Computed values

Task: estimate the r2SCAN+rVV10 result for gallium at the germanium position (site 7 of 9) in Sn2Ge9Si in P3m1 (site fraction 1/36) (remark: doubtful).
Answer: substitutional energy -0.1 eV

Q: What does r2SCAN+D3(BJ)-ATM give for gallium at the zinc position (site 1 of 2) in HfAu5Zn4 intermetallic in P4/mmm (site fraction 1/16)?
A: The substitutional energy is 0.3 eV.

Q: What does MACE-MPA-0 (machine-learned potential) give for indium at the calcium position (site 3 of 3) in Ca5ZnO6 (calcium zinc oxide) in C2/m (site fraction 1/20)?
A: The substitutional energy is 3.2 eV.

Task: estimate the OFR2 result for carbon at the nitrogen position (site 2 of 4) in InGa3Al2N6 (indium gallium aluminum nitride) in Pmm2 (site fraction 1/12).
Answer: substitutional energy 3.7 eV

Q: What does mBEEF give for rhenium at the indium position in corundum-type indium oxide (site fraction 1/16) (remark: doubtful: it includes the strain energy of another functional's geometry)?
A: The substitutional energy is 3.1 eV.

Task: estimate the r2SCAN+SOC result for tin at the gallium position (12-fold site) in AgGa6 intermetallic in P4/mmm (site fraction 1/24).
Answer: substitutional energy 0.4 eV

Q: What does optB88-vdW give for Sb substituting for Si in BaAg2SiSTe3 in Cm (1 in 4) (remark: doubtful: it includes the strain energy of another functional's geometry)?
A: The substitutional energy is 1.3 eV.

Q: What does BEEF-vdW give for Mo substituting for Ga in wurtzite GaAs in P63mc (1 in 18) (remark: doubtful: it includes the strain energy of another functional's geometry)?
A: The substitutional energy is 2.7 eV.

Task: estimate the HSE06 result for Sn substituting for Ge in orthorhombic MgGeN2 in Pna21 (1 in 8).
Answer: substitutional energy 1.3 eV

Task: estimate the r2SCAN result for thallium at the gallium position in Pt4Zn3Ga intermetallic in C2/m (site fraction 1/4).
Answer: substitutional energy 2.0 eV

Q: What does r2SCAN+D3(BJ)-ATM+SOC give for tungsten at the arsenic position in Sb2AsS2 in C2/m (site fraction 1/6)?
A: The substitutional energy is 3.6 eV.

Task: estimate the PET-MAD-S 1.6 (machine-learned potential) result for tin at the aluminum position (8-fold site) in NbRh2Al3 intermetallic in P4/mmm (site fraction 1/12).
Answer: substitutional energy 2.2 eV

Q: What does PBEsol give for sulfur at the selenium position (site 1 of 4) in KSb2Se4 in P-1 (site fraction 1/16)?
A: The substitutional energy is -0.1 eV.

Q: What does BLYP give for tin at the zinc position (site 2 of 2) in CdHg2Zn2Te5 (cadmium mercury zinc telluride) in P1 (site fraction 1/6) (remark: doubtful: it includes the strain energy of another functional's geometry)?
A: The substitutional energy is 0.8 eV.

Q: What does PET-OMat-S+D3(BJ) (machine-learned potential) give for germanium at the sulfur position (site 1 of 8) in AsS2 in P21 (site fraction 1/16)?
A: The substitutional energy is 1.7 eV.

Task: estimate the SevenNet-0+D3(BJ) (machine-learned potential) result for arsenic at the selenium position (site 2 of 4) in CdZn5S2Se4 in P1 (site fraction 1/8).
Answer: substitutional energy 1.5 eV

Q: What does HSE06 give for calcium at the magnesium position in Rb2MgMnF6 (rubidium magnesium manganese fluoride) in Fm-3m (site fraction 1/4)?
A: The substitutional energy is -0.7 eV.

Task: estimate the PBEsol result for iodine at the sulfur position (site 1 of 4) in 8H-zinc sulfide (site fraction 1/32).
Answer: substitutional energy 2.5 eV

Task: estimate the PBEsol result for antimony at the niobium position in a sheet of HfNb2Se6 (hafnium niobium selenide) (site fraction 1/6).
Answer: substitutional energy 2.3 eV

Q: What does r2SCAN give for silver at the mercury position (next to 4 Te) in Hg2SeTe in R3m (site fraction 1/16)?
A: The substitutional energy is 0.4 eV.

Task: estimate the HSE06 result for manganese at the molybdenum position (4-fold site) in MoRuCoSi3 (molybdenum ruthenium cobalt silicide) in R3m (site fraction 1/6).
Answer: substitutional energy 1.7 eV

Q: What does HSE06 give for silicon at the gallium position (5-fold site) in La2Cu4Ga3Sn intermetallic in C222 (site fraction 1/9)?
A: The substitutional energy is -0.5 eV.

Task: estimate the HSE06 result for N substituting for O (next to 2 Bi and 1 In) in InBiO4 in P2/c (1 in 16) (remark: doubtful: it includes the strain energy of another functional's geometry).
Answer: substitutional energy 4.4 eV

Task: estimate the LDA result for fluorine at the oxygen position (site 2 of 3) in Sr3Cu2O5 (strontium copper oxide) in Immm (site fraction 1/25) (remark: doubtful: it includes the strain energy of another functional's geometry).
Answer: substitutional energy -1.6 eV